DFT results

Q: What does r²SCAN on HSE06 geometries give for Ti on Mg's site next to a vacancy of Mg in MgO [Fm-3m] (charge -1, spin 1/2, about Cs symmetry)?
A: The combined contribution of all magnesium atoms to the net spin magnetisation is 0.01 electrons, the combined contribution of all oxygen atoms to the net spin magnetisation is 0.10 electrons and the combined contribution of all titanium atoms to the net spin magnetisation is 0.89 electrons.